Calculated properties

compound  space group  system  theory  remark  result
Bi12SnO20  I23, No. 197  bismuth on the tin site (BiSn), at the chemical potential limit most favorable to the defect  r²SCAN with HSE06 band edges  -  formation energy with Fermi level in mid gap 0.29 eV
Al2Mo3O12  Pbcn  F on O's site, site 8d at 0.24 0.18 0.49  HSE06 hybrid DFT  -  transition level above valence band (+1/0) 3.59 eV; transition level below conduction band (+1/0) 1.69 eV
orthorhombic Pt3Si  -  dilute Ba solute  r2SCAN meta-GGA  it replaces Si; with a chemical potential of -2.41 eV for the replaced atom  heat of solution from its element 1.66 eV
cubic perovskite strontium ferrate(IV)  Pm-3m, No. 221  (110)-oriented surface, terminated by a half-occupied layer of O, with SrFeO beneath  r2SCAN meta-GGA  -  outer atoms move out from slab middle (O) -0.26 Å
c-boron arsenide  -  (100)-oriented surface, terminated by a half-occupied layer of As, with B beneath, from the bulk band edges  r2SCAN meta-GGA  -  ionization energy 5.15 eV
perovskite CaCrO3  -  (010)-oriented surface, O-terminated, with Cr beneath, from the bulk band edges  r²SCAN+U  -  ionization energy 5.92 eV
BaMo4O8(PO4)2  I-42m, No. 121  barium-site lanthanum (LaBa)  r²SCAN with HSE06 band edges  further charges may be stable  unpaired electrons (charge +1) 0.00; unpaired electrons (charge 0) 1
BaRhGa  P4/nmm, No. 129  -  r²SCAN+rVV10  -  layer spacing in the crystal 8.00 Å; shortest contact between layers 4.41 Å
BaMnP2O7  P-1, No. 2  (010)-oriented surface, terminated by 2 O, with Mn beneath  r²SCAN+U  -  filled surface states above valence top 0.40 eV; tensile surface stress averaged over directions 0.4 N/m
TiTa3C4  Pm-3m, No. 221  neutral carbon vacancy defect (VC), carbon-rich environment, lattice site 3d at (x, y, z) = (0.5, 0, 0)  r2SCAN meta-GGA  -  unrelaxed formation energy 1.29 eV; change of net moment 0.0 μB
alpha-magnesium bismuthide  -  magnesium vacancy defect (VMg), lattice site 1a (0 0 0), growth environment most favourable for its incorporation  r²SCAN+rVV10 with HSE06 band edges  -  formation energy with Fermi level in mid gap 0.44 eV
dimolybdenum nitride  P6_3/mmc, No. 194  (10-11)-oriented surface, N-terminated, with Mo beneath  r2SCAN meta-GGA  -  surface energy 2.94 J/m2
Cu2MgSnTe4  I-4, No. 82  (110)-oriented surface, terminated by a half-occupied layer of Te, with Te and CuSn beneath, from the bulk band edges  r²SCAN+rVV10  -  electron affinity 4.82 eV
NaCa2Si3O8(OH)  P-1, No. 2  silicon-site aluminum (AlSi), Wyckoff site 2i, x = 0.15, y = 0.55, z = 0.78  r²SCAN with HSE06 band edges  -  unpaired electrons (charge 0) 1; unpaired electrons (charge -1) 0.00
bismuth scandate  R3c, No. 161  bismuth-site lead (PbBi)  r²SCAN with HSE06 band edges  -  transition level above valence band (+1/-1) 1.22 eV; transition level below conduction band (+1/-1) 3.07 eV
Sr2GaNbO6  I4/m  (101) surface, ending in half a plane of Ga over O  r2SCAN meta-GGA  -  filled surface states above valence top 0.15 eV; empty surface states below conduction bottom 0.65 eV; tensile surface stress averaged over directions -1.9 N/m